Compound & Symmetry & Functional & Result \\
\hline
KAgB$_{2}$Br$_{8}$ & R$\bar{3}$, No. 148 & r2SCAN+rVV10 & volume 27 Å³/atom \\
SrPdSnGe$_{2}$ & I4mm, No. 107 & r²SCAN & unscreened plasma energy of free electrons 5.49 eV; least unscreened plasma energy over polarisations 4.35 eV; lowest plasmon 13.60 eV; plasmonic quality −ε1/ε2 at 633 nm 0.11; sunlight absorbed by an opaque piece 40 %; daylight through a 10 nm film 30 % \\
Tl$_{2}$MnCl$_{2}$F$_{2}$ & I4/mmm, No. 139 & r2SCAN+U+rVV10 & field gradient Vzz (Tl) 6.67 ×10²¹ V/m²; field gradient's asymmetry (Tl) 0.00; field gradient Vzz (Mn) 0.047 ×10²¹ V/m²; field gradient's asymmetry (Mn) 0.06; quadrupole coupling size (Mn) 0.378 MHz; highest NQR line (Mn) 0.113 MHz \\
Hf$_{2}$Ti$_{3}$Si$_{4}$ & P2$_{1}$/c, No. 14 & r²SCAN & plasma frequency 2.99 eV; rms Fermi velocity 3.23 ×10⁵ m/s; resistivity times mean free path 18.6 ×10⁻¹⁶ Ω m²; lowest plasma frequency 2.64 eV; highest plasma frequency 3.39 eV; resistivity times mean free path along best axis 14.3 ×10⁻¹⁶ Ω m² \\
Li$_{4}$Mn$_{3}$NbS$_{8}$ & R$\bar{3}$m, No. 166 & r²SCAN & formation energy -1.2 eV/atom \\
C$_{6}$H$_{24}$I$_{2}$N$_{4}$O$_{2}$ & P2$_{1}$/c, No. 14 & r2SCAN+rVV10 & mean electron effective mass 0.96 m_e \\
Ca5Pd2Pt & I4/mcm & r²SCAN & mean Bader charge (Ca) 1.27 e; mean Bader charge (Pd) -1.79 e; mean Bader charge (Pt) -2.71 e \\
TiGe$_{2}$O$_{6}$ & C2/c, No. 15 & r²SCAN & elastic constant (C46) -4.2 GPa \\